DFT results

ordered KCl0.75Br0.25 in R-3m (biaxial ε_∥ = +2%, (0001) plane) was studied in PBE+D3, where its hole mass (harmonic mean over directions) equals 2.541 m_e, its energy relative to the unstrained cell equals 1.951 meV/atom and its mean in-plane stress, positive in tension equals 0.454 GPa.

HfPbO3 in Pm-3m (at the lattice parameters of PbTiO3) was studied in GLLB-SC, where its hole mass (harmonic mean over directions) equals 0.476 m_e.

InB3N2As2 in Imm2 was studied in PBE+D3(BJ) (remark: doubtful), where its hole mass (harmonic mean over directions) equals 0.485 m_e.

A two-dimensional (2D) nanosheet of Ga5InTe6 (both in-plane lattice constants changed by -1.2%) was studied in DFT-LDA, where its hole mass (harmonic mean over directions) equals 0.364 m_e.

B3NP2 in Imm2 was studied in GGA-PBE, where its hole mass (harmonic mean over directions) equals 0.289 m_e.

Within r2SCAN meta-GGA, NbPb2ScO6 in Amm2 is found to have a hole mass (harmonic mean over directions) of 0.649 m_e.

Within GGA-PBEsol, Zr2LaKO6 in P4/mmm (remark: doubtful) is found to have a hole mass (harmonic mean over directions) of 1.605 m_e.

Li5SbO in F-43m (on the lattice of Li5BiO) was studied in PBE+D3(BJ), where its hole mass (harmonic mean over directions) equals 0.214 m_e.

ordered YSc0.5In1.5N3 in C2 was studied in r2SCAN meta-GGA (remark: doubtful), where its hole mass (harmonic mean over directions) equals 0.755 m_e.

Ag3Cl2Br in P-6m2 was studied in PBE+D3(BJ) (remark: doubtful), where its hole mass (harmonic mean over directions) equals 1.334 m_e.

Within rSCAN, Nb2AlLuO8 in Cm (remark: doubtful) is found to have a hole mass (harmonic mean over directions) of 5.198 m_e.

ordered Cs0.5Na1.5S in C2/m was studied in PBEsol+D3(BJ) (remark: doubtful), where its hole mass (harmonic mean over directions) equals 3.542 m_e.

ScGaO3 in R32 (at 8 GPa) was studied in GLLB-SC (remark: doubtful), where its hole mass (harmonic mean over directions) equals 1.609 m_e.

Within GGA-PBE, ordered CuAl0.5Ga0.5O2 in P-3m1 (remark: doubtful) is found to have a hole mass (harmonic mean over directions) of 4.228 m_e.

Within PBEsol+U, AlCu2ScO4 in C2/m (remark: doubtful) is found to have a hole mass (harmonic mean over directions) of 3.687 m_e.

Within r2SCAN meta-GGA, Zn2HgCd3Se6 in Cm is found to have a hole mass (harmonic mean over directions) of 0.225 m_e.